At the DFT (r2SCAN) level, MnNi3CuZn (space group C2) shows a formation enthalpy of -0.1 eV/atom.

At the r2SCAN+U level, Fe2VO4 (space group R3m) shows a computed minimum vertical gap between the valence and conduction bands of 0.50 eV.

According to r2SCAN+rVV10, Fe(OH)Cl2·H2O (space group P1) has an E(lowest non-FM order) − E(FM) of -122 meV per magnetic atom.

According to DD-r2SCANH, KBF4 (space group P4/n) has a computed bandgap of 15.0 eV.

At the DFT (r2SCAN) level, SiO2 (space group I4/m) shows a volumetric mass density of 3.54 g/cc, an energy relative to competing phases of 211 meV/atom and an E_coh per atom of 6.26 eV/atom. When SiO2 (amorphous, fused quartz) is measured, the density is 2200 kg/m³ (298 K). When SiO2 (α) is measured, the cohesive energy is 1851 kJ/mol (0 K, from formation enthalpies).

At the rev-vdW-DF2 level, K2Pt3Ga (space group R-3m) shows a volumetric mass density of 10.34 g/cc and a total DOS at the Fermi energy of 0.36 per eV per atom.

According to a learned potential, on a structure that the potential relaxed and DFT didn't, LiAg2NiNbO5 (space group C2/m) has a MLIP-relaxed volume (no DFT relaxation) of 12.38 A^3/atom, a ΔE_f with both energy and relaxation from an ML potential instead of DFT of -1.622 eV/atom and a MLIP energy above competing phases (MLIP-relaxed structure, no DFT relaxation) of 77 meV/atom.

At the r2SCAN+rVV10 level, ThTe2 (space group P-3m1) shows a total magnetic moment per atom of 0.0 μB per atom.

According to r2SCAN+U, MnPdF4 (space group Cmmm) has a volumetric mass density of 4.84 g/cc and an energy relative to competing phases of 14 meV/atom.

According to DFT (r2SCAN), LiAlSi (space group P63mc) has a volumetric mass density of 2.03 g/cc and an E_coh per atom of 3.50 eV/atom.

At the DFT-PBE level, TiOsSi (space group P63/mmc) shows a total magnetic moment per atom of 0.0 μB per atom.

According to r2SCAN+U, Sr2CoO3Cl (space group P2/c) has a total magnetic moment per atom of 0.0 μB per atom.